First-principles data

BCl/Rh(111); rev-vdW-DF2; shortest adsorbate-to-substrate B–Rh bond distance 2.08 angstrom; B–Cl bond length in the adsorbate 1.74 angstrom